Compound & Space group & System & Theory & Remark & Energy of formation [eV] \\
\hline
HfZrC (hafnium zirconium carbide) & P3m1 & neutral carbon-site vacancy, 27-atom host supercell, chemical potentials taken from the elemental phases & DFT-PBEsol & - & 2.64 \\
TiRh2Sn & I4/mmm & neutral Sn-on-Ti antisite, 32-atom cell, from the pure elements & PET-MAD-S 1.6 (machine-learned potential) & - & 2.08 \\
PtSe2Br2 & - & neutral Se-on-Br antisite in a sheet, 20-atom cell, from the pure elements & MACE-MPA-0+D3(BJ) (machine-learned potential) & - & 1.22 \\
NaSr2LaS4 & P2/m & neutral La-on-Sr antisite (site 2 of 2), 32-atom cell, from the pure elements & DFT-PBEsol & - & -0.24 \\
MgCO3 & P321 & neutral C interstitial, 45-atom cell, from the pure elements & DFT-PBEsol & - & 5.14 \\
Rb2GeAs2 & Ibam & neutral As vacancy, 30-atom cell, from the pure elements & MACE-MPA-0 (machine-learned potential) & - & 1.10 \\
Cd$_4$SnGeO$_8$ & C2/m & neutral hydrogen interstitial defect, 28-atom host supercell, chemical potentials taken from the elemental phases & DFT (r2SCAN) & - & 0.34 \\
Fe-Rh-Pt compound FeRh$_2$Pt & P4/mmm & neutral rhodium-site vacancy, 32-atom host supercell, chemical potentials taken from the elemental phases & hybrid DFT (HSE06) & doubtful: it includes the strain energy of another functional's geometry & 2.24 \\